Compound; Space group; Case; Functional; Remark; Result
ZrO2; P42/nmc; interstitial Fe; r²SCAN; -; QTAIM charge of the Fe atom with the defect in the -2 charge state 0.15 e
HfZrO4; P21; interstitial Fe, an ordered alloy; r²SCAN; -; "QTAIM charge of the Fe atom with the defect in the +5 charge state 1.87 e; QTAIM charge of the Fe atom with the defect in the +4 charge state 1.70 e; QTAIM charge of the Fe atom with the defect in the +3 charge state 1.46 e; QTAIM charge of the Fe atom with the defect in the +1 charge state 0.93 e; QTAIM charge of the Fe atom with the defect in the -1 charge state 0.36 e; QTAIM charge of the Fe atom with the defect in the -2 charge state 0.03 e"
FeCl2 (10-14) surface; -; top Fe atom (originally bonded to 5 Cl) carrying 1 py (py = pyridine), A = 1.50 nm² per surface cell; r2SCAN+rVV10; -; "Bader charge q of the iron atom 1.34 e; net Bader charge of all ligands 0.10 e; Δz(Fe), outward positive 0.34 Å; shortest iron–surface bond length 2.38 Å; no. of Fe-surface bonds left 5"
unmodified α-Fe2O3(01-12) surface; -; top Fe atom (originally bonded to 5 O) carrying 2 HCOO (the surface has 2 H on its O atoms), A = 1.35 nm² per surface cell; r2SCAN+rVV10; a state may be metastable; "Bader charge q of the iron atom 1.83 e; net Bader charge of all ligands -1.40 e; Δz(Fe), outward positive 0.10 Å; shortest iron–surface bond length 1.87 Å; no. of Fe-surface bonds left 4"